1. Mo⁻ formation from gaseous Mo(OH) by electron attachment with loss of neutral OH: PBE0-D3(BJ)//ωB97X-D3(BJ) (remark: not checked against measurements) thermodynamic threshold (T = 0 K) 3.12 eV
2. gas-phase ion-pair formation e⁻ + SiCpF → SiCp⁺ + F⁻ + e⁻: PBE0-D3(BJ)//ωB97X-D3(BJ) (remark: not checked against measurements) thermodynamic threshold (T = 0 K) 7.89 eV
3. dissociative attachment of a free electron to an isolated IrH molecule producing Ir and H⁻: CCSD(T)//ωB97X-D3(BJ) (remark: not checked against measurements; includes a large, rough spin-orbit shift) thermodynamic threshold (T = 0 K) 2.34 eV
4. gas-phase dissociative electron attachment e⁻ + Fe(CO)4(CNMe) → Fe(CO)4 + CNMe⁻ (as loosely held pieces), CNMe: methyl isocyanide: B2GP-PLYP-D3(BJ)//ωB97X-D3(BJ) (remark: not checked against measurements; the double hybrid and the other functionals disagree; a ground state's spin is unsure; spin-contaminated) thermodynamic threshold (T = 0 K) 3.76 eV
5. gas-phase dissociative electron attachment e⁻ + HfCl3(NHMe) → HfCl2(NHMe) + Cl⁻: ωB97M-V//ωB97X-D3(BJ) (remark: not checked against measurements) thermodynamic threshold (T = 0 K) 1.73 eV
6. gas-phase dissociative electron attachment e⁻ + ZnEtI → ZnI⁻ + C2H5: ωB97M-V//ωB97X-D3(BJ) (remark: not checked against measurements) thermodynamic threshold (T = 0 K) 0.48 eV
7. gas-phase dissociative ionization e⁻ + AlMe3(OH2) → AlMe3⁺ + H2O + 2 e⁻: PBE0-D3(BJ)//ωB97X-D3(BJ) (remark: not checked against measurements) thermodynamic threshold (T = 0 K) 9.39 eV
8. gas-phase dissociative ionization e⁻ + BCl2(StBu) → BCl2⁺ + StBu + 2 e⁻: B2GP-PLYP-D3(BJ)//ωB97X-D3(BJ) (remark: not checked against measurements) thermodynamic threshold (T = 0 K) 11.67 eV